Calculations on tetragonal Rh2V5Ta in P-4m2 with r2SCAN yield a length of lattice vector a of 4.802 angstrom, a length of lattice vector c of 4.866 angstrom, a mass density of 9.494 g/cm³ and an average distance from each atom to its closest neighbor of 2.472 angstrom.
With GFN1-xTB (tight binding), we obtain for trigonal GeSiC in P3m1 (at p = 3 GPa) an average volume per atom of 15.0 A^3/atom.
Calculations on tetragonal NiSrSi in P4/nmm with PET-OMat-S (machine-learned potential) yield a stiffness matrix element C11 of 98.22 GPa, a stiffness matrix element C12 of -9.55 GPa, a stiffness matrix element C13 of 3.32 GPa, a stiffness matrix element C33 of -1.03 GPa and a stiffness matrix element C44 of 0.78 GPa.
With HSE06, we obtain for Ge2Sn4Se5Te in P3m1 a calculated energy gap of 0.52 eV.